Calculated properties

formula, space group, method, volume [Å³ per atom]
Na4AlGaF10, C2/m, r²SCAN, 12.4
tetragonal Mn2Ge, I4/mmm, MACE-MPA-0 (machine-learned potential), 13.6